Simulation summary

beta-carborundum, complex formed by substitutional Al on the Si site and substitutional B on the Si site, 3C polytype, charge -1, spin 1/2, about Cs symmetry, nucleus: C with 1 B at 1.86 Å and 3 Si at 1.88 to 1.89 Å, 2.74 Å from the atom with the most spin / HSE06 / principal ¹³C hyperfine coupling constant of smallest magnitude 41.3 MHz / A(¹³C) principal value (second largest in magnitude) 41.4 MHz / principal ¹³C hyperfine coupling constant of largest magnitude 86.7 MHz / part of the ¹³C hyperfine constant a_iso due to core-electron spin polarization -16.4 MHz